formula, symmetry, case, method, remark, result
TiW, No. 139, "substitutional tantalum on the titanium site (Ta(Ti)) (14-fold site), 1/16 substitution", MVS, -, average DOS within approximately ±0.4 eV of the Fermi level 1.212 states/eV per atom
VNbCSn, P-6m2, "(11-20) surface, 4.7 Å film", DFT-HSE06, doubtful: it includes the strain energy of another functional's geometry, surface energy per unit area 2.00 J/m2
Cd4STe4Zn, No. 8, "neutral zinc-on-cadmium antisite (Zn(Cd)) (site 2 of 4), 30-atom supercell, referenced to the pure elements", DFT-HSE06, doubtful: it includes the strain energy of another functional's geometry, formation energy E_f -0.08 eV
InPd2Sr, No. 194, "neutral strontium-site vacancy (V(Sr)), supercell of 32 atoms", BEEF-vdW, -, average DOS within approximately ±0.4 eV of the Fermi level 0.442 states/eV per atom